Calculated properties

tetragonal Na₃In (I4/mmm) by PBEsol => unit-cell parameter a 4.831 Å, cell length c 9.817 Å, calculated density 2.664 g cm⁻³, mean nearest-neighbor separation 3.416 Å, shortest Na nearest-neighbour distance 3.416 Å, maximum first-shell Na–neighbour separation r_max 3.443 Å
rhombohedral HgZnSTe (R3m) by Stillinger-Weber (force field) => compression modulus 76 GPa
orthorhombic HfSi₂O₆ (C222) by LDA => average electron effective mass 0.56 m0
rhombohedral Co₃NiSi₈ (R3̄m), -2% isotropic strain within the (0001) plane by LDA => DOS within ~0.4 eV of E_F 0.252 states/eV per atom, total energy per atom referenced to zero strain 11.54 meV atom⁻¹, mean in-plane normal stress in the tension-positive convention -7.694 GPa